amorphous InGaZnO4 of low density (5.24 g/cm³), O atom (bonded to 1 In, 2 Ga and 1 Zn at 1.90 to 2.27 Å), defect-free, quenched sample 6
functional: r2SCAN with semicore states
remark: such values missed their lab check; a learned potential made the glass
nuclear quadrupole coupling constant C_Q of ¹⁷O: -3.33 MHz